DFT results

r2SCAN run on orthorhombic Rb2WMo2O10 in P212121 finished: net magnetization = 0.00 μB per atom
G₀W₀@r²SCAN run on orthorhombic ordered K0.5Na0.5NbO3 in Pmc21 finished: smallest direct energy gap from single-shot GW with r²SCAN orbitals and eigenvalues = 3.79 eV, direct QP gap minus fundamental QP gap (G_0W_0 from r2SCAN) = 0.00 eV
r2SCAN run on YScRh5P2 in P4/mmm finished: solar-weighted absorptance of a planar surface = 40 %, −ε1/ε2 at 450 nm = 0.33, reflectivity at 450 nm = 57 %, absolute reflectance anisotropy between polarizations at 450 nm = 4 points
r2SCAN run on tetragonal LiAg2 in I4/mmm finished: ρ = 7.62 g/cm3, ΔE vs. competing phases = 24 meV per atom, atomization energy per atom = 2.55 eV/atom, N(EF) = 0.26 per eV per atom